* a-InGaZnO4 (low density, 5.53 g/cc), O atom (of a hydroxyl; neighbours Ga at 1.88 Å (which has 4 O), Zn at 2.09 Å (4 O), Zn at 2.12 Å (5 O); H at 0.976 Å; 0.98 Å from the defect) at interstitial H (charge +1; as a hydroxyl; nearest metals Ga at 2.3 Å, Zn at 2.6 Å, Zn at 2.7 Å, Ga at 2.9 Å and In at 3.1 Å): LAK on r2SCAN geometries (remark: such values missed their lab check; a learned potential made the glass) electric quadrupole coupling constant C_Q of the O-17 nucleus -6.24 MHz, asymmetry parameter η of the electric field gradient tensor 0.65